| Formula | Symmetry | System | Theory | Remark | Result |
|---|---|---|---|---|---|
| TiN(001)/m-ZrO2(010)/TiN(001) (+5.5 O/nm²) | - | Zr atom (bonded to 8 O at 2.07 to 2.50 Å; 4.0 Å from the defect's centre; 3.1 Å into the monoclinic ZrO2(010) from the electrode's outer plane) at C on O's site (0.8 Å outside the electrode's outer plane) in a stack | LAK ΔSCF on r²SCAN geometries | atoms' shifts narrowly missed their lab check; one small model of the interface; includes a wider rearrangement of the stack; atoms move off their sites; without the defect, a final state screened by an electron from the metal, up to 1 eV under the poorly screened one; a final state screened by an electron from the metal, up to 1 eV under the poorly screened one | Zr 3d core-level shift relative to the same atom in the defect-free structure 0.15 eV |
| baddeleyite (ZrO2) | - | Va_O-F_O complex, charge +1, on the O site with 4 Zr at 2.15 to 2.27 Å and the O site with 3 Zr at 2.05 to 2.16 Å, atom: Zr with 5 O at 2.05 to 2.21 Å and 1 F at 2.17 Å, 2.2 Å from the defect | r²SCAN ΔSCF | such values missed their lab check, which had only other elements | Zr 3d core-electron binding energy shift (ΔCEBE) relative to the pristine lattice -0.46 eV; initial-state component of the zirconium 3d XPS chemical shift, referenced to the defect-free host 0.09 eV; final-state term of the Zr 3d CLS (referenced to the defect-free bulk) -0.55 eV |
| ZrSiO4 | I41/amd | N on O's site, charge -1, atom: Zr with 1 N at 2.03 Å and 7 O at 2.15 to 2.35 Å, 2.0 Å from the defect | PBEsol ΔSCF on r²SCAN geometries | such values missed their lab check, which had only other elements | Zr 3d core-electron binding energy shift (ΔCEBE) relative to the pristine lattice -1.06 eV |
| HfZrO4 | Pc | H_i-F_O complex, polar orthorhombic phase, Hf and Zr in alternate (001) planes, charge 0, on the O site with 2 Zr at 2.04 to 2.16 Å and 1 Hf at 2.13 Å, atom: Zr with 6 O at 2.05 to 2.35 Å, 1 H at 2.06 Å and 1 F at 2.52 Å, 2.1 Å from the defect | PBEsol ΔSCF on r²SCAN geometries | such values missed their lab check, which had only other elements | Zr 3d core-electron binding energy shift (ΔCEBE) relative to the pristine lattice -0.14 eV |
| monoclinic HfO2 | P21/c | Zr on Hf's site next to interstitial H, charge -1, atom: Zr with 1 H at 1.98 Å and 7 O at 2.07 to 2.35 Å, part of the defect | PBEsol ΔSCF on r²SCAN geometries | such values missed their lab check, which had only other elements | Zr 3d core-level binding energy shift relative to substitutional Zr on the Hf site in charge state 0 -0.60 eV |
| o-phase Hf0.5Zr0.5O2(100) on an amorphous SiO2 layer | - | Zr atom (bonded to 1 H at 1.97 Å and 7 O at 2.03 to 2.38 Å; bonded to the added H; 1.0 Å into the orthorhombic Hf0.5Zr0.5O2 from the interface) at interstitial H (charge -1; 1.1 Å into the orthorhombic Hf0.5Zr0.5O2 from the interface) in a stack | HSE06 ΔSCF | atoms' shifts narrowly missed their lab check; one small model of the interface; the alloy is an ordered stand-in | Zr 3d core-level shift relative to the same atom in the defect-free structure -0.74 eV |
| amorphous ZrO2 on amorphous Al2O3 | - | Zr atom (bonded to 7 O at 2.04 to 2.31 Å; 2.9 Å from the defect's centre; 3.1 Å into the amorphous ZrO2 from the interface) at an O vacancy (charge +1; spin moment 1 μB; 1.7 Å into the amorphous ZrO2 from the interface) in a stack | HSE06 ΔSCF | atoms' shifts narrowly missed their lab check; one small model of the interface; the mean of any spin-split line; includes a wider rearrangement of the stack; the carrier is trapped on other atoms nearby; includes a move of the unpaired electrons, which photoemission may not show | Zr 3d BE shift (reference: mean peak position inside the amorphous ZrO2, defect absent) -0.69 eV |
| ZrO2/SiO2/(001) Si heterostructure | - | Zr atom (bonded to 6 O at 1.98 to 2.38 Å; 3.7 Å into the amorphous ZrO2 from the SiO2/ZrO2 interface nearest the channel's lower face) in a stack | PBEsol ΔSCF on HSE06 geometries | atoms' shifts narrowly missed their lab check; one small model of the interface; a final state kept from drawing electrons into an empty level | core-level shift (CLS) of Zr 3d from its mean binding energy at interior sites of the amorphous ZrO2 -0.21 eV; Zr 3d XPS shift (initial-state part, referenced to the average peak position inside the amorphous ZrO2 film) -0.24 eV; final-state screening component of the Zr 3d XPS shift from the mean line in the bulk-like region of the amorphous ZrO2 0.03 eV |
| alpha-quartz SiO2 | P3221 | F on O's site next to Zr on Si's site, charge +1, atom: Zr with 6 O at 1.90 to 2.83 Å, part of the defect | HSE06 ΔSCF on r²SCAN geometries | such values missed their lab check, which had only other elements | Zr 3d core-level binding energy shift relative to substitutional Zr on the Si site in charge state 0 1.62 eV |